DFT results

According to LAK on r²SCAN geometries, an O atom (bonded to 1 In, 1 Ga and 1 Zn; 2.92 Å from the defect) at an O vacancy holding two H (charge 0; as two H on metals; the missing O was bonded to 2 In and 1 Ga; nearest metals Ga at 1.8 Å, In at 2.1 Å, Zn at 3.0 Å, In at 3.2 Å and Zn at 3.4 Å) in non-crystalline In–Ga–Zn oxide with [In]:[Ga]:[Zn] = 5:1:6 (remark: such values missed their lab check; a learned potential made the glass; includes a lasting rearrangement of the glass) has a quadrupole coupling C_Q of ¹⁷O of 4.37 MHz.
At the optB88-vdW//r²SCAN+rVV10 level, the reaction [CH3O]* + Hf(NMe2)4 → NMe2* + [CH3O]Hf(NMe2)3 (Hf(NMe2)4 = tetrakis(dimethylamido)hafnium) at a full inhibitor layer of trimethoxy(propyl)silane (bound by Si(nPr)(OMe)3 → SiC5H13O2* + CH3O*; 1.7 per nm²), less one molecule per cell, on bare (100) face of TiN (1.78 nm² surface unit cell) (remark: not checked against measurements) shows a reaction energy (from the separated reactants to the separated products) of -0.05 eV.
At the HSE06-D3//r²SCAN+rVV10 level, CH4 adsorption on chlorinated rutile-phase TiO2(110) (2.6 Cl_t and 2.6 Cl_br per nm²) (adsorbed without dissociation, 0.87/nm²) (remark: not checked against measurements; depends on the slab's thickness) shows an adsorption energy (negative if bound) of -0.34 eV.
According to ωB97M-V//ωB97X-D3(BJ), gas-phase SiCl homolysis to Si and Cl (remark: not checked against measurements) has a bond dissociation energy at 0 K of 4.47 eV.
According to DD-r²SCAN, substitutional Li on the Ga site next to substitutional N on the O site in β-Ga2O3 (lowest-energy configuration for each charge state) (remark: the supercell may bias an open shell's anisotropy; not checked against measurements) has a slope of the formation energy with tensile biaxial strain in the (001) plane (charge +2, Fermi level at the valence band top) of -127 meV/% and a slope of the formation energy with tensile strain under uniaxial stress along [100] (charge +2, Fermi level at the valence band top) of -68 meV/%.
According to transition-state theory on PBEsol with r²SCAN+rVV10's prefactor, a single Ir atom adsorbed on Ir(100) (remark: the same calculation in r2SCAN+rVV10 missed its lab check on barriers; the prefactor is assumed, and may be tenfold off) has a rate per path of exchange with a surface atom (25 °C) of 2.1 s⁻¹, a rate per path of exchange with a surface atom (100 °C) of 550 s⁻¹, a rate per path of exchange with a surface atom (250 °C) of 300000 s⁻¹ and a rate per path of exchange with a surface atom (400 °C) of 1e+07 s⁻¹.
At the HSE06 + Boltzmann transport with a constant relaxation time level, fcc Ca (#225) (r²SCAN geometry) (remark: the same calculation in r2SCAN missed its lab check on Hall coefficients for a constant mean free path) shows an ordinary weak-field Hall coefficient at 295 K (negative if electron-like) of -3.15 ×10⁻¹⁰ m³/C.
According to DFT-r2SCAN, an ordered alloy formed by replacing 1 out of every 8 Al atoms with C in AlN (#186) (hexagonal wurtzite, P3m1-symmetric Al7CN8 cell with no net charge, shear deformation in the (10-10)[-12-10] system, otherwise stress-free) (remark: run without spin, though a magnetic state lies lower at the highest stress) has a strain energy (at 19.2% shear strain) of 123.6 meV/atom, a strain energy (at 21% shear strain) of 143.6 meV/atom, a strain energy (at 22.8% shear strain) of 163.2 meV/atom and a strain energy (at 24.5% shear strain) of 181.2 meV/atom.
At the PBE0-D3(BJ) level, gaseous [Y(NEt2)3]2 shows a dipole moment of 0.80 D, a HOMO energy of -5.30 eV, a theoretical HOMO-LUMO gap of 4.98 eV, a zero-point energy of 2174.5 kJ/mol, a standard entropy at 298 K of 1117 J/(mol K) and a harmonic wavenumber of the strongest infrared band of 2948 cm-1.
At the scalar-relativistic CCSD(T) level, a neutral Sr atom interacting with a neutral Cd atom in vacuum (lowest-energy state found, with respect to the isolated atoms) (remark: not checked against measurements) shows an interaction energy (1.8 Å apart) of 12.50 eV, an interaction energy (2 Å apart) of 7.240 eV, an interaction energy (2.2 Å apart) of 4.404 eV, an interaction energy (2.4 Å apart) of 2.656 eV, an interaction energy (2.6 Å apart) of 1.545 eV and an interaction energy (2.8 Å apart) of 0.868 eV.
According to rev-vdW-DF2, the band of the O-H stretch of OH bonded to two Hf (one mode per cell) at the reacting site before the step O-H* + O-HfCl3* → (O)2HfCl2* + HCl (earlier: HfCl4 binds at O-H and loses Cl as HCl) on hydroxylated (-111) surface of monoclinic HfO2 with 2.3 terminal OH/nm² and 2.3 bridging OH/nm² (1.3 nm² supercell) (remark: such values missed their lab check in r2SCAN+rVV10) has a harmonic wavenumber of 3654 cm-1.
According to B2GP-PLYP-D3(BJ)//ωB97X-D3(BJ), the gas-phase dissociative electron attachment e⁻ + MoCp(NH2) → Mo(NH2)⁻ + Cp (remark: not checked against measurements) has a thermochemical threshold energy at 0 K of 3.62 eV.
According to scalar-relativistic MP2, a neutral F atom interacting with a neutral Pt atom in vacuum (lowest electronic state found, classical scattering, repulsive part of the potential, vs. center-of-mass energy) (remark: not checked against measurements) has a momentum-transfer cross section (at 100 eV) of 3.10 Å², a momentum-transfer cross section (at 300 eV) of 1.92 Å², a momentum-transfer cross section (at 1000 eV) of 1.02 Å² and a momentum-transfer cross section (at 3000 eV) of 0.503 Å².
At the CCSD(T)//ωB97X-D3(BJ) level, gas-phase negative ion formation via e⁻ + CoOI2 → CoI2 + O⁻ (remark: not checked against measurements; a ground state's spin is unsure) shows a thermochemical threshold energy at 0 K of 0.56 eV.
According to RPBE ΔSCF on r²SCAN+rVV10 geometries, a surface Ru atom (bonded to H and 9 Ru; level with the adsorbate-free surface's top heavy atom; one of 4 alike) beside reacted SiH2I2 (split into Si (on Ru), 2 × H (on Ru) and 2 × I (on Ru)) on bare Ru(0001) (coverage 0.99 per nm²) (remark: its lab check passed, but had no case like this; other products may be lower) has a core-level Ru 3d5/2 binding energy (from the Fermi level, calibrated to one measured line) of 279.67 eV and a core-level Ru 3d5/2 binding-energy shift (relative to the substrate's own line) of -0.32 eV.
At the r²SCAN+rVV10 level, a C atom (in C2H8NSi; bonded to 3 H and C) of the adsorbed product of the step O-SiH2(NEt2)* → O-SiH2(NHEt)* + CH2=CH2 (earlier: SiH2(NEt2)2 binds at O-H and loses NEt2 as HNEt2) on (101) surface of α-cristobalite SiO2 with a single-silanol density of 4.9 nm⁻² (θ = 0.61 nm⁻²) (remark: the product may have lower forms) shows a bond length C-H of 1.09 Å, a bond length C-C of 1.52 Å and a height above the adsorbate-free surface's top heavy atom of 1.9 Å.